{"compound": "clean GaN(0001̄)-(2×2) with Ga adatoms", "system": "reaction PH3(g) → PH2* + H* (dissociative adsorption; PH2 goes to the Ga adatom and H to the N rest atom) at an adatom and the nearest rest atom (bare Ga and bare N), 1.05 nm² supercell", "method": "r2SCAN+rVV10", "length of the new P-Ga bond in the product [Å]": 2.30, "length of the new H-N bond in the product [Å]": 1.02}